Calculated properties

Within r²SCAN+rVV10, AlBiSe<sub>3</sub> in Ama2 (remark: elastically unstable) is found to have an elastic constant (C11) of 71.6 GPa, an elastic constant (C12) of 13.6 GPa, an elastic constant (C13) of 18.0 GPa, an elastic constant (C22) of 27.0 GPa, an elastic constant (C23) of 12.0 GPa and an elastic constant (C33) of 45.9 GPa.
Within r2SCAN meta-GGA, SrAuF6 in P-1 is found to have an elastic constant (C11) of 101 GPa, an elastic constant (C12) of 38.9 GPa, an elastic constant (C13) of 34.4 GPa, an elastic constant (C22) of 69.4 GPa, an elastic constant (C23) of 36.5 GPa and an elastic constant (C33) of 72.4 GPa.
Within r²SCAN+rVV10, AgSrSbSe<sub>3</sub> in P2<sub>1</sub>/m is found to have an elastic constant (C11) of 50.0 GPa, an elastic constant (C12) of 31.0 GPa, an elastic constant (C13) of 33.0 GPa, an elastic constant (C22) of 91.3 GPa, an elastic constant (C23) of 30.2 GPa and an elastic constant (C33) of 81.5 GPa.
Pd<sub>5</sub>HfGe in P4/mmm was studied in r2SCAN meta-GGA, where its elastic constant (C11) equals 244 GPa, its elastic constant (C12) equals 151 GPa, its elastic constant (C13) equals 136 GPa, its elastic constant (C33) equals 256 GPa, its elastic constant (C44) equals 76.0 GPa and its elastic constant (C66) equals 86.5 GPa.
Within r2SCAN meta-GGA, CuNa<sub>5</sub>O<sub>2</sub>S in P4/mmm is found to have an elastic constant (C11) of 80.5 GPa, an elastic constant (C12) of 9.9 GPa, an elastic constant (C13) of 25.1 GPa, an elastic constant (C33) of 104 GPa, an elastic constant (C44) of 12.5 GPa and an elastic constant (C66) of 18.1 GPa.
Within r2SCAN meta-GGA, scheelite-type hafnium orthosilicate in I4<sub>1</sub>/a is found to have an elastic constant (C16) of 30.6 GPa.
InYSr in Pnma was studied in r2SCAN meta-GGA, where its elastic constant (C11) equals 45.1 GPa, its elastic constant (C12) equals 23.5 GPa, its elastic constant (C13) equals 25.1 GPa, its elastic constant (C22) equals 66.3 GPa, its elastic constant (C23) equals 32.4 GPa and its elastic constant (C33) equals 53.9 GPa.
Within r2SCAN meta-GGA, InCa<sub>6</sub>O<sub>8</sub> in Fm-3m is found to have an elastic constant (C11) of 191 GPa, an elastic constant (C12) of 62.4 GPa and an elastic constant (C44) of 60.5 GPa.
SnZrKF<sub>7</sub> in Pmna was studied in r2SCAN meta-GGA (remark: elastically unstable), where its elastic constant (C44) equals 24.5 GPa, its elastic constant (C55) equals 9.7 GPa and its elastic constant (C66) equals -1.1 GPa.
K3Pb2Cl8 in P-1 was studied in r²SCAN+rVV10, where its elastic constant (C11) equals 24.3 GPa, its elastic constant (C12) equals 6.8 GPa, its elastic constant (C13) equals 5.7 GPa, its elastic constant (C22) equals 20.4 GPa, its elastic constant (C23) equals 4.6 GPa and its elastic constant (C33) equals 8.5 GPa.
Within r2SCAN meta-GGA, ZnAg<sub>3</sub>Y<sub>4</sub> in P4/mmm is found to have an elastic constant (C11) of 106 GPa, an elastic constant (C12) of 53.5 GPa, an elastic constant (C13) of 52.5 GPa, an elastic constant (C33) of 106 GPa, an elastic constant (C44) of 37.0 GPa and an elastic constant (C66) of 38.1 GPa.
Zn<sub>2</sub>Pd<sub>9</sub>Sc in P4/mmm was studied in r2SCAN meta-GGA, where its elastic constant (C11) equals 192 GPa, its elastic constant (C12) equals 152 GPa, its elastic constant (C13) equals 151 GPa, its elastic constant (C33) equals 193 GPa, its elastic constant (C44) equals 72.5 GPa and its elastic constant (C66) equals 71.0 GPa.
Al<sub>8</sub>Cu in I4/mmm was studied in r2SCAN meta-GGA, where its elastic constant (C11) equals 168 GPa, its elastic constant (C12) equals 54.0 GPa, its elastic constant (C13) equals 76.0 GPa, its elastic constant (C33) equals 147 GPa, its elastic constant (C44) equals 56.8 GPa and its elastic constant (C66) equals 49.1 GPa.
Within r2SCAN meta-GGA, TaHf<sub>2</sub>C<sub>2</sub> in C2/c is found to have an elastic constant (C11) of 434 GPa, an elastic constant (C12) of 99.7 GPa, an elastic constant (C13) of 135 GPa, an elastic constant (C22) of 336 GPa, an elastic constant (C23) of 103 GPa and an elastic constant (C33) of 418 GPa.
Within r²SCAN+rVV10, RhMnTe<sub>4</sub> in P2/m is found to have an elastic constant (C11) of 49.3 GPa, an elastic constant (C12) of 30.2 GPa, an elastic constant (C13) of 29.8 GPa, an elastic constant (C22) of 97.9 GPa, an elastic constant (C23) of 37.9 GPa and an elastic constant (C33) of 86.5 GPa.
Au<sub>4</sub>RuSc<sub>5</sub> in P4/mmm was studied in r2SCAN meta-GGA, where its elastic constant (C11) equals 178 GPa, its elastic constant (C12) equals 90.7 GPa, its elastic constant (C13) equals 102 GPa, its elastic constant (C33) equals 159 GPa, its elastic constant (C44) equals 49.6 GPa and its elastic constant (C66) equals 47.3 GPa.
Within r2SCAN meta-GGA, Tl2PbOsO6 in R-3 (remark: elastically unstable) is found to have an elastic constant (C11) of 91.6 GPa, an elastic constant (C12) of 79.8 GPa, an elastic constant (C13) of 47.3 GPa, an elastic constant (C33) of 71.4 GPa, an elastic constant (C44) of 11.8 GPa and an elastic constant (C14) of -7.2 GPa.
Within r2SCAN meta-GGA, Mo<sub>4</sub>ZrNa<sub>4</sub>O<sub>16</sub> in I4<sub>1</sub>/a is found to have an elastic constant (C11) of 87.0 GPa, an elastic constant (C12) of 35.0 GPa, an elastic constant (C13) of 42.1 GPa, an elastic constant (C33) of 75.7 GPa, an elastic constant (C44) of 22.5 GPa and an elastic constant (C66) of 21.8 GPa.
Within r²SCAN+U, Y3FeO6 in Cmc21 is found to have an elastic constant (C11) of 262 GPa, an elastic constant (C12) of 80.3 GPa, an elastic constant (C13) of 90.1 GPa, an elastic constant (C22) of 246 GPa, an elastic constant (C23) of 88.7 GPa and an elastic constant (C33) of 316 GPa.
In<sub>3</sub>TlF<sub>10</sub> in Pmma was studied in r2SCAN meta-GGA, where its elastic constant (C11) equals 112 GPa, its elastic constant (C12) equals 3.9 GPa, its elastic constant (C13) equals 0.1 GPa, its elastic constant (C22) equals 182 GPa, its elastic constant (C23) equals 51.2 GPa and its elastic constant (C33) equals 77.1 GPa.
Within r2SCAN meta-GGA, SnAl<sub>2</sub>InS<sub>6</sub> in C2/c is found to have an elastic constant (C44) of 30.6 GPa, an elastic constant (C55) of 33.7 GPa, an elastic constant (C66) of 21.6 GPa, an elastic constant (C15) of 2.9 GPa, an elastic constant (C25) of 4.9 GPa and an elastic constant (C35) of -11.0 GPa.
Pt<sub>4</sub>RuLa<sub>7</sub> in Cm was studied in r2SCAN meta-GGA, where its elastic constant (C46) equals 1.7 GPa.
Within r2SCAN meta-GGA, AlCu<sub>4</sub>La in Cmmm is found to have an elastic constant (C44) of 44.4 GPa, an elastic constant (C55) of 60.7 GPa and an elastic constant (C66) of 36.4 GPa.
CaSc4Ag5 in P4/mmm was studied in r2SCAN meta-GGA, where its elastic constant (C11) equals 104 GPa, its elastic constant (C12) equals 60.6 GPa, its elastic constant (C13) equals 59.2 GPa, its elastic constant (C33) equals 110 GPa, its elastic constant (C44) equals 35.1 GPa and its elastic constant (C66) equals 40.2 GPa.